Computed values

Crystal  Case  Functional  Remark  Result
low-density non-crystalline InGaZnO4 (mass density 4.75 g/cm³)  O atom (bonded to 1 In and 2 Zn; 3.92 Å from the defect) at interstitial H (charge -1; as a hydroxyl; nearest metals Zn at 2.3 Å, In at 2.6 Å, In at 2.7 Å, In at 2.8 Å and Ga at 2.9 Å)  r2SCAN  such values missed their lab check; a learned potential made the glass; metals trap two of the electrons, and in HSE06 such forms are almost never as stable as charge +1; includes a lasting rearrangement of the glass  nuclear quadrupole coupling constant C_Q of ¹⁷O 5.73 MHz; asymmetry η_Q of the quadrupole coupling tensor 0.52
Ti-site co-substituted α-PbO2-type TiO2 (1 Al + 1 V, 16-f.u. cell)  most favorable arrangement found, no external stress  LDA  the same calculation in r2SCAN+rVV10 missed its lab check; these methods wrongly put other TiO2 phases below rutile; the α-PbO2-type cell's phonons weren't tested  E_rel (rutile reference) -30.2 meV per formula unit